Computed values

Calculations on the removal of one surface atom as TaCl(g) on (100) face of cubic TaN carrying 10.4 adsorbed chlorine atoms per nm², with no adsorbates beforehand (cell area 0.77 nm²) with r²SCAN+rVV10 (remark: not checked against measurements; a rebuilt layer, which a real surface needn't reach; an upper bound; r2SCAN+rVV10's magnetism here may be an artefact; the slab may be too thin; the starting surface has a lower form) yield a removal energy at the easiest site found, with any ligands taken from the surface of 7.45 eV.
Calculations on the removal of one surface atom as WCl5(g) on bare W(110) following chlorine adsorption, 14.2 × 10¹⁴ cm⁻² Cl added (cell area 0.85 nm²) with r²SCAN+rVV10 (remark: not checked against measurements; a rebuilt layer, which a real surface needn't reach; an upper bound) yield a removal energy at the easiest site found, with any ligands taken from the surface of 1.18 eV.